| Crystal | Symmetry | System | Functional | Magnetic moment [μB per atom] |
|---|---|---|---|---|
| SrTi2HfO6 | R32 | - | LDA | 0.1 |
| HfNbTi2O8 | Pm | +3.6% shear strain between [100] and [010] | PBE | 0.1 |